Simulation summary

PBE gives a sheet of NbSe2 (-1.2% biaxial strain in its plane) a lowest optical phonon at the zone centre (negative if imaginary) of 126.5 cm⁻¹.